First-principles data

optPBE-vdW run on Cu2ZnSnSe4 (I-42m), As substituting for Cu, 1 in 10 (remark: doubtful) finished: substitution energy = 2.0 eV
r2SCAN+D3(BJ)-ATM run on trigonal C6Cd2N6Ru (P-31m, #162), Se_N, 1-in-18 replacement (remark: doubtful: the cell isn't fully relaxed) finished: total magnetic moment per cell = 1 Bohr magnetons, maximum site-projected spin moment = 0.428 Bohr magnetons
r²SCAN run on tetragonal NbPd (P4/mmm, #123), (110) slab, film 11.8 angstroms in thickness finished: average nearest-neighbor distance ⟨dNN⟩ = 2.746 Å, separation of the film's two opposite outermost atomic planes = 9.759 Å, smallest interatomic separation = 2.707 Å
r²SCAN run on GeC2Sn3Si2 (P1) finished: theoretical density = 5.447 g cm⁻³, average nearest-neighbor distance ⟨dNN⟩ = 2.154 Å, cell parameter a = 5.383 Å, lattice parameter b = 5.476 Å, lattice parameter c = 6.448 Å, mean Ge–neighbor distance (4 nearest neighbors) = 2.546 Å
EAM (force field) run on Ta2CoAl3 (P63/mmc) (remark: doubtful: it relaxed to a cell whose proportions differ from the given one's by over 8%; without LO-TO splitting) finished: highest Γ-point phonon frequency = 449 cm-1
LDA run on tetragonal Pb2SSe (I41/amd, #141), (110) slab, film 10.6 angstroms in thickness (remark: doubtful: it includes the strain energy of another functional's geometry) finished: surface energy per unit area = 0.6 J/m²
GGA-PBEsol run on Li4SrBi2 (R-3m), (11-20) surface, 11.9 Å film finished: ionisation energy = 3.9 eV
HSE run on rhombohedral Co7Ge3Si3Zr4 (R3m, #160), V_Zr⁰ (13-fold site), 34-atom supercell (remark: doubtful: the average over energy may be far from the value at the Fermi level itself, and can even change the other way) finished: density of states within about 0.4 eV of the Fermi energy = 0.285 states/eV per atom
GGA-PBEsol run on BCCoZr, (100) slab, about 10 Å thick, orientation given in the ordered crystal's axes, with manganese in place of the outermost cobalt finished: average nearest-neighbor distance ⟨dNN⟩ = 1.814 Å, height difference Δz between the highest and lowest atoms = 8.760 Å, first-neighbor distance from a substitutional site to the film's host atoms = 2.117 Å
GGA-PBEsol run on Au3In4Sn2 (P-3m1), neutral Au-on-Sn antisite, 36-atom cell, from the pure elements finished: E_form = 0.2 eV
HSE run on orthorhombic BiIn2Sr (Pmmn, #59), (100) slab, film 9.7 angstroms in thickness finished: electron work function = 3.5 eV
BEEF-vdW run on hexagonal Cu2GaZr (P63/mmc, #194), Nb_Zr, 1-in-8 replacement finished: density of states within about 0.4 eV of the Fermi energy = 0.441 states/eV per atom
GGA-PBEsol run on tetragonal LaPd4Sn6 (I-42m, #121) finished: calculated VBM–CBM gap = 0.0 eV
LDA run on rhombohedral GeSb3 (R-3m, #166) finished: density of states within about 0.4 eV of the Fermi energy = 0.372 states/eV per atom, single-crystal elastic constant C11 = 94.00 GPa, single-crystal elastic constant C12 = 44.02 GPa, single-crystal elastic constant C13 = 24.79 GPa, single-crystal elastic constant C33 = 45.76 GPa, single-crystal elastic constant C44 = 1.17 GPa
r2SCAN+rVV10 run on Ti2Co3Si (P63/mmc), (10-10) surface, 4.1 Å film finished: density of states within about 0.2 eV of the Fermi energy = 0.971 states/eV per atom
r²SCAN run on tetragonal CoRh2Ru (P4/mmm, #123), Rh_Ru⁰, 32-atom supercell finished: density of states within about 0.4 eV of the Fermi energy = 1.013 states/eV per atom, spin polarisation in the vicinity of the Fermi level = -22.27 %, maximum site-projected spin moment = 2.191 Bohr magnetons